We ran DFT-r2SCAN on a (001)-oriented orthorhombic CaBi₂ surface (Cmcm, #63) (6.8-Å-thick slab) and found that its mean distance to the nearest neighbour is 3.236 Å, its distance between the film's outermost nuclei is 4.759 Å and its shortest distance between two atoms is 3.039 Å.
When a two-dimensional crystal of HfPtSe₄ is calculated with DFT-PBE, the mean distance to the nearest neighbour is 2.572 Å, the height between the outermost atoms is 3.301 Å, the lattice constant a is 6.481 Å, the lattice constant b is 7.233 Å and the mean distance from Hf to its 6 nearest neighbours is 2.679 Å.
We ran DFT-PBEsol on a (11-20) film of Ga2AlAs3 (about 8 Å thick ({110} on the underlying cubic axes), with Sb for the outermost As) and found that its mean distance to the nearest neighbour is 2.472 Å, its height between the outermost atoms is 7.096 Å and its distance from a replaced site to the nearest atom of the rest of the film is 2.578 Å.
We ran DFT-PBEsol on the (010) surface of Ga3AlP2As2 (Cm) (7.9 Å film) and found that its mean distance to the nearest neighbour is 2.363 Å, its distance between the film's outermost nuclei is 6.611 Å and its shortest distance between two atoms is 2.329 Å.
We ran DFT-PBEsol on a (100)-oriented tetragonal NbCrN surface (P4/nmm, #129) (4.5-Å-thick slab) (remark: doubtful) and found that its mean distance to the nearest neighbour is 1.962 Å, its distance between the film's outermost nuclei is 3.114 Å and its shortest distance between two atoms is 1.892 Å.
When a two-dimensional crystal of rhombohedral ZrSSe (R3m, #160) (3-layer) is calculated with PBE+D3(BJ), the mean distance to the nearest neighbour is 2.613 Å, the height between the outermost atoms is 15.60 Å and the mean spacing of the layers is 6.170 Å.
We ran DFT-r2SCAN on a (001)-oriented α-cesium perrhenate surface (14.7-Å-thick slab) and found that its mean distance to the nearest neighbour is 1.964 Å, its distance between the film's outermost nuclei is 12.97 Å and its shortest distance between two atoms is 1.738 Å.
We ran DFT-PBE on a (100)-oriented orthorhombic ordered Hf₀.₅Zr₀.₅Si₂ surface (Pmma, #51) (7.3-Å-thick slab) and found that its mean distance to the nearest neighbour is 2.528 Å, its distance between the film's outermost nuclei is 5.757 Å and its shortest distance between two atoms is 2.391 Å.
We ran PBE+D3(BJ) on a two-dimensional crystal of monoclinic BiSbS₃ (C2/m, #12) (2-layer) and found that its mean distance to the nearest neighbour is 2.560 Å, its height between the outermost atoms is 15.34 Å and its mean spacing of the layers is 8.866 Å.
We ran DFT-PBE on a (100)-oriented orthorhombic TaWN₂ surface (Imm2, #44) (7.3-Å-thick slab) and found that its mean distance to the nearest neighbour is 2.134 Å, its distance between the film's outermost nuclei is 5.696 Å and its shortest distance between two atoms is 2.068 Å.
We ran DFT-PBEsol on a (112̄0)-oriented hexagonal TaInSe₂ surface (P6̄m2, #187) (5.1-Å-thick slab) and found that its mean distance to the nearest neighbour is 2.644 Å, its distance between the film's outermost nuclei is 3.816 Å and its shortest distance between two atoms is 2.495 Å.
We ran DFT (LDA) on a (100)-oriented monoclinic Fe₂GaAs surface (P2₁, #4) (13.6-Å-thick slab) (remark: doubtful) and found that its mean distance to the nearest neighbour is 2.304 Å, its distance between the film's outermost nuclei is 13.17 Å and its shortest distance between two atoms is 2.253 Å.
When a (100)-oriented orthorhombic Ag₃Sb surface (Pmmn, #59) (9.6-Å-thick slab) is calculated with DFT-PBEsol, the mean distance to the nearest neighbour is 2.887 Å, the distance between the film's outermost nuclei is 7.297 Å and the shortest distance between two atoms is 2.863 Å.
When the (11-20) surface of NbSbF (R3m) (7.6 Å film) is calculated with DFT-PBEsol, the mean distance to the nearest neighbour is 2.341 Å, the distance between the film's outermost nuclei is 7.938 Å and the shortest distance between two atoms is 2.048 Å.
We ran DFT-PBEsol on a (110)-oriented monoclinic Fe₅CoNi₄ surface (P2/m, #10) (6.4-Å-thick slab) and found that its mean distance to the nearest neighbour is 2.393 Å, its distance between the film's outermost nuclei is 5.685 Å and its shortest distance between two atoms is 2.370 Å.
When a (110)-oriented delta′-dititanium nitride surface (4.4-Å-thick slab) is calculated with DFT-PBEsol, the mean distance to the nearest neighbour is 1.953 Å, the distance between the film's outermost nuclei is 2.827 Å and the shortest distance between two atoms is 1.916 Å.
When a (112̄0)-oriented WC-type molybdenum phosphide surface (14.6-Å-thick slab) is calculated with DFT-PBE, the mean distance to the nearest neighbour is 2.436 Å, the distance between the film's outermost nuclei is 13.25 Å and the shortest distance between two atoms is 2.376 Å.
We ran DFT-PBE on a (101̄0)-oriented C14 Laves phase YRe₂ surface (9.4-Å-thick slab) and found that its mean distance to the nearest neighbour is 2.728 Å, its distance between the film's outermost nuclei is 8.002 Å and its shortest distance between two atoms is 2.484 Å.
When a (110)-oriented cubic potassium antimonide surface (8.9-Å-thick slab) is calculated with DFT-PBEsol, the mean distance to the nearest neighbour is 3.470 Å, the distance between the film's outermost nuclei is 6.737 Å and the shortest distance between two atoms is 3.360 Å.
We ran DFT-PBEsol on a (101̄1)-oriented rhombohedral cadmium titanate surface (8.7-Å-thick slab) and found that its mean distance to the nearest neighbour is 1.905 Å, its distance between the film's outermost nuclei is 8.061 Å and its shortest distance between two atoms is 1.759 Å.
When a (010)-oriented orthorhombic FeNiB₂ surface (Pmn2₁, #31) (15.3-Å-thick slab) is calculated with DFT-PBEsol (remark: doubtful), the mean distance to the nearest neighbour is 1.946 Å, the distance between the film's outermost nuclei is 14.15 Å and the shortest distance between two atoms is 1.809 Å.
When a film, in (110) orientation, of FeCo (thickness ≈ 8 Å, Mo substituted for the outermost Co) is calculated with DFT-PBEsol, the mean distance to the nearest neighbour is 2.429 Å, the height between the outermost atoms is 6.305 Å and the distance from a replaced site to the nearest atom of the rest of the film is 2.433 Å.
When a (112̄0)-oriented rhombohedral AlBN₂ surface (R3m, #160) (5.7-Å-thick slab) is calculated with DFT-PBE, the mean distance to the nearest neighbour is 1.554 Å, the distance between the film's outermost nuclei is 4.746 Å and the shortest distance between two atoms is 1.452 Å.
When a (100)-oriented orthorhombic ScVB₂ surface (Pmn2₁, #31) (6.1-Å-thick slab) is calculated with DFT-PBEsol, the mean distance to the nearest neighbour is 1.995 Å, the distance between the film's outermost nuclei is 5.085 Å and the shortest distance between two atoms is 1.705 Å.